{"compound": "Ag3 Se1 Ta1 Te3", "space_group": "Pmn2_1", "method": "r²SCAN", "density [g/cm³]": 6.51, "energy above competing phases [meV/atom]": 119, "cohesive energy [eV/atom]": 3.45}
{"compound": "CoPt", "space_group": "I41/amd", "expt.": "CoPt (P4/mmm): density 15.5 g/cm³", "method": "r²SCAN", "density [g/cm³]": 15.78, "energy above competing phases [meV/atom]": 44, "cohesive energy [eV/atom]": 5.30, "states at Fermi level [per eV per atom]": 0.70}
{"compound": "SnNb2S6", "space_group": "P-3m1", "method": "r2SCAN+rVV10", "density [g/cm³]": 4.42, "energy above competing phases [meV/atom]": 51, "cohesive energy [eV/atom]": 4.88, "states at Fermi level [per eV per atom]": 0.41}
{"compound": "In2 O7 W2", "space_group": "Pbam", "method": "r²SCAN", "density [g/cm³]": 7.04, "cohesive energy [eV/atom]": 5.60}
{"compound": "B7 Sc2 W5", "space_group": "Cmcm", "method": "r²SCAN", "density [g/cm³]": 11.91, "energy above competing phases [meV/atom]": 18, "cohesive energy [eV/atom]": 7.10, "states at Fermi level [per eV per atom]": 0.23}
{"compound": "Pt1 Zn3", "space_group": "I4/mmm", "method": "r2SCAN+rVV10", "density [g/cm³]": 11.81, "energy above competing phases [meV/atom]": -15, "cohesive energy [eV/atom]": 3.23, "states at Fermi level [per eV per atom]": 0.21}
{"compound": "C2 Pt3 W3", "space_group": "P-6m2", "system": "spin-paired calculation", "method": "r²SCAN", "density [g/cm³]": 18.51, "cohesive energy [eV/atom]": 7.18, "states at Fermi level [per eV per atom]": 0.532}
{"compound": "Gd1 O4 Rb2 Sc1", "space_group": "P2/m", "method": "r2SCAN+rVV10", "density [g/cm³]": 5.68, "energy above competing phases [meV/atom]": 32, "cohesive energy [eV/atom]": 5.63}
{"compound": "K1 O6 Rb3 Te2", "space_group": "P-3", "method": "r2SCAN+rVV10", "density [g/cm³]": 4.21, "energy above competing phases [meV/atom]": 2, "cohesive energy [eV/atom]": 3.78}
{"compound": "F20 Nb6 Sr3", "space_group": "P-3m1", "method": "r²SCAN", "density [g/cm³]": 4.27, "energy above competing phases [meV/atom]": 51, "cohesive energy [eV/atom]": 5.43}
{"compound": "Pd4 Ti2 Zn1", "space_group": "I4/mmm", "method": "r²SCAN", "density [g/cm³]": 9.28, "energy above competing phases [meV/atom]": 7, "cohesive energy [eV/atom]": 4.52, "states at Fermi level [per eV per atom]": 0.50}
{"compound": "MnHf2N4", "space_group": "P63/mmc", "method": "r²SCAN", "density [g/cm³]": 9.71, "energy above competing phases [meV/atom]": 121, "cohesive energy [eV/atom]": 6.31, "states at Fermi level [per eV per atom]": 0.23}